Simulation summary

According to DFT-r2SCAN, BaZn<sub>2</sub>GaSi [I4mm, no. 107] has an enthalpy of formation of -0.4 eV/atom.